Calculated properties

Task: estimate the rev-vdW-DF2 result for Zn_Ti in TiSi2(131) (C54 phase, Si/Ti termination, site depth 2.8 Å) (axes a < b < c) (remark: this method missed its lab check on pure metals).
Answer: substitution energy of Zn for Ti relative to bulk Zn and bulk Ti 3.30 eV and E_seg (vs. equivalent site 4.6 Å deep, negative when this site is preferred) 0.18 eV

Q: What does BEEF-vdW on rescaled rev-vdW-DF2 geometries give for one palladium atom incorporated on the nickel sublattice of NiAl at 4.2 Å below the Al/Ni-terminated (110) face (remark: the same calculation in rev-vdW-DF2 missed its lab check on pure metals)?
A: The substitution energy ΔE_sub (Pd source: solid Pd, Ni sink: bulk ferromagnetic Ni) is -0.09 eV.

Task: estimate the BEEF-vdW on rescaled rev-vdW-DF2 geometries result for I substituting for one Si atom in the top layer of Si/Ti-terminated TiSi(210) (axes b < c < a, I relaxes off the site) (remark: the same calculation in rev-vdW-DF2 missed its lab check on pure metals).
Answer: energy to replace one silicon atom with iodine, referred to gaseous HI less half a molecule of H2 and to solid silicon -0.59 eV and E_seg (vs. equivalent site 5.0 Å deep, negative when this site is preferred) -4.72 eV

Q: What does r²SCAN+rVV10 on rescaled rev-vdW-DF2 geometries give for TiN(100) with one Ti at 4.2 Å depth replaced by Rh (remark: the same calculation in rev-vdW-DF2 missed its lab check on pure metals)?
A: The substitution energy of Rh for Ti relative to bulk Rh and bulk Ti is 5.82 eV.

Q: What does r²SCAN+rVV10 on rescaled rev-vdW-DF2 geometries give for Sn in place of one Si atom 5.4 Å below the Sc-terminated ScSi(010) surface (axes c < a < b) (remark: the same calculation in rev-vdW-DF2 missed its lab check on pure metals; run without spin, though it may be magnetic)?
A: The substitutional defect formation energy with chemical potentials from solid α-Sn and solid Si is 0.97 eV.

Q: What does RPBE on rescaled rev-vdW-DF2 geometries give for Sn-doped Ru(10-11) (one substitutional dopant, site 2.3 Å below the surface) (remark: the same calculation in rev-vdW-DF2 missed its lab check on pure metals)?
A: The substitutional defect formation energy with chemical potentials from solid α-Sn and solid Ru is 1.04 eV and the E_seg (vs. equivalent site 4.4 Å deep, negative when this site is preferred) is 0.24 eV.

Q: What does BEEF-vdW on rescaled rev-vdW-DF2 geometries give for a substitutional Ti atom in the top layer of Mo(111) (remark: the same calculation in rev-vdW-DF2 missed its lab check on pure metals)?
A: The substitution energy of Ti for Mo relative to bulk Ti and bulk Mo is -0.76 eV and the E_seg (vs. equivalent site 5.2 Å deep, negative when this site is preferred) is -0.20 eV.